1. ordered Ti₀.₇₅Hf₀.₂₅C in Cmmm, No. 65, -3% biaxial strain in the (001) plane, other dimensions held: optB88-vdW density of states within about 0.2 eV of the Fermi level 0.145 states/eV per atom